DFT results

formula & case & functional & remark & ¹⁷O NMR quadrupolar coupling parameter C_Q [MHz] \\
\hline
low-density non-crystalline InGaZnO4 (mass density 4.75 g/cm³) & O atom (bonded to 2 Ga and 1 Zn; to 1 In, 1 Ga and 1 Zn without the defect; 2.14 Å from the defect) at an O vacancy (charge +2; the missing O was bonded to 2 In, 1 Ga and 1 Zn; nearest metals Ga at 2.1 Å, In at 2.2 Å, In at 2.7 Å, Zn at 2.9 Å and Ga at 3.1 Å) & HSE06 on r²SCAN geometries & such values missed their lab check; a learned potential made the glass; includes a lasting rearrangement of the glass & 4.75 \\